{"compound": "MnNiSn", "space_group": "No. 216", "system": "nickel-site aluminum, sublattice concentration 1/8", "method": "r²SCAN", "spin polarisation near the Fermi level [%]": -0.93, "net spin moment of the cell [μB]": 29.74, "largest spin moment on one atom [μB]": 3.818}